Calculated properties

Calculations on gaseous BH3(CO)⁻ (doublet, anion of: carbonyltrihydridoboron) with ωB97X-D3(BJ) yield a largest hydrogen–boron–hydrogen bond angle of 112 deg.